Simulation summary

- trigonal HfZr₂TiFe₆Al₂ in P3m1, #156: DFT-r2SCAN theoretical density 7.48 g/cm^3, energy above the convex hull of competing phases 11 meV atom⁻¹, E_coh 5.11 eV per atom, N(E_F) 0.53 per eV per atom